Simulation summary

TiAlCu3 [R-3m] (R-3m order with 37% unlike pairs) was studied in r²SCAN, where its formation energy from the elements equals -0.13 eV atom⁻¹.
CuPd6 [C2/m] was studied in r²SCAN, where its density of electronic states g(E) within roughly 0.2 eV on either side of the Fermi level equals 1.498 states/eV per atom.
Within vdW-DF-C09, C2INO [P-1] (remark: doubtful: it includes the strain energy of another functional's geometry) is found to have a formation energy from the elements of 0.14 eV atom⁻¹.
Within PBEsol, In2Ru [Fddd] is found to have a density of electronic states g(E) within roughly 0.2 eV on either side of the Fermi level of 0.124 states/eV per atom.